Simulation summary

CdIn₂SiTe₄ (110) surface (I4̄2m, No. 121) | r2SCAN | surface formation energy 0.12 J/m²
WN (Pm3̄m, No. 221) | r2SCAN | rms group velocity of electrons at the Fermi energy 7.15 10⁵ m/s | plasma frequency ωp along a 5.46 eV | ħω_p,b 5.46 eV | plasma frequency for light polarized along c 5.46 eV
Al2TiO5 (Pnma) | r2SCAN | ε(0) 12.7
LiBe₂AlSe₄ (I4̄, No. 82) | r2SCAN | cell volume per atom 19.7 Å³/atom
LiSnBi3 (R3m) | r2SCAN | shear modulus 10 GPa | elastic modulus 27 GPa
SrLaY3Ge3O13 (P63), (0001) surface | r2SCAN | surface formation energy 0.81 J/m²
MgIr₂P₂ (P3₂21, No. 154) | PBEsol | E_f -0.51 eV atom⁻¹
KP₃ (P1, No. 1) | r2SCAN | calculated electronic band gap 2.11 eV
TiNb2 (Fmmm) | r²SCAN+rVV10 | magnetic moment 0.00 μB/atom
CuTa2O6 (P21/c) | r2SCAN | shear modulus 79 GPa | elastic modulus 208 GPa
BaCaMgCd₆P₆ (P312, No. 149) | r²SCAN, averaged at 300 K, over all directions | average hole effective mass 0.45 mₑ
Ni₃Ge₄ (C2/m, No. 12) | r2SCAN | shear modulus 54 GPa | elastic modulus 144 GPa